DFT results

Task: estimate the r2SCAN meta-GGA result for Ba3Sr2Au2 (space group C2/m).
Answer: volume per atom 44.0 Å³ per atom

Q: What does r2SCAN+U give for NaTlPuBr6 (space group P-31c)?
A: The volume per atom is 37.3 Å³ per atom.

Task: estimate the r2SCAN+rVV10 result for SrRhSn (space group #129).
Answer: average Bader volume of Sr 21.3 Å3, average Bader volume of Rh 21.9 Å3 and average Bader volume of Sn 33.0 Å3

Task: estimate the r2SCAN+rVV10 result for the 121Sb nuclear gamma resonance (NGR) spectrum of SbN2Se2 (space group #12).
Answer: isomer shift (IS) at the Sb site relative to InSb -3.75 mm/s, e²qQ for Sb -0.88 mm/s, EFG Vzz (Sb) 2.01 ×10²¹ V/m² and (Vxx − Vyy)/Vzz at the Sb site 0.08

Task: estimate the r2SCAN meta-GGA result for CaLa3Zn3 (space group Cmmm).
Answer: width of the hyperbolic frequency range 0.00 eV and ⟨ε2^inter⟩ (800–2500 nm) 45

Q: What does r2SCAN meta-GGA give for YMnSn2 (space group #55)?
A: The density of states at the Fermi energy is 0.47 per eV per atom.

Q: What does r2SCAN meta-GGA give for Ag2Zn3 (space group #166)?
A: The reflection dip wavelength λ_dip is 530 nm and the reflectivity at the dip wavelength is 75 %.

Task: estimate the r2SCAN+U result for Na3NiSiO4(CO3) (space group P21/m).
Answer: E_f -2.02 eV per atom

Task: estimate the r2SCAN+U result for Ba2LuCrO6 (space group #225).
Answer: μ_0M_s 0.086 T

Q: What does r2SCAN meta-GGA give for Rb2PtF6 (space group P-3m1)?
A: The shortest Pt–F bond length is 1.95 Å and the shortest Rb–F bond length is 2.95 Å.

Q: What does r2SCAN+U give for CsLaCuF6 (space group Imma)?
A: The E_f is -3.26 eV per atom.

Q: What does r2SCAN meta-GGA give for HfZrAg6 (space group Pmm2)?
A: The average Bader volume of Hf is 14.6 Å3, the average Bader volume of Zr is 14.6 Å3 and the average Bader volume of Ag is 19.3 Å3.

Q: What does r2SCAN meta-GGA give for AgBiS2 (space group C2/c)?
A: The me* (DOS) is 1.3 m_e, the conduction band effective density of states Nc at room temperature is 3.7e+19 cm⁻³, the ΔE to next CB is 0.00 eV, the effective mass of holes is 0.62 m_e, the hole density-of-states effective mass is 1.4 m_e and the effective density of states at the valence band edge at room temperature is 4.1e+19 cm⁻³.

Q: What does r2SCAN meta-GGA give for LaPtZn (space group P-62m)?
A: The absorptive part of the interband relative permittivity at 0.5 eV is 88, the absorptive part of the interband relative permittivity at 0.75 eV is 51, the absorptive part of the interband relative permittivity at 1 eV is 36, the absorptive part of the interband relative permittivity at 1.25 eV is 24, the absorptive part of the interband relative permittivity at 1.5 eV is 21 and the absorptive part of the interband relative permittivity at 2 eV is 18.

Q: What does r2SCAN+U give for LaMoF6 (space group #12)?
A: The energy separation between the spin-up and spin-down valence band maxima is 2.87 eV and the absolute difference between majority- and minority-spin CBM energies is 0.00 eV.

Task: estimate the r2SCAN meta-GGA result for Li3ScF6 (space group P-3c1).
Answer: E_f -3.60 eV per atom